Computed values

Q: What does DFT (r2SCAN) give for Sr2Ag4Zn3 (Fmmm)?
A: The R at λ = 450 nm is 66 %, the R at λ = 550 nm is 71 %, the R at λ = 633 nm is 77 % and the R at λ = 650 nm is 77 %.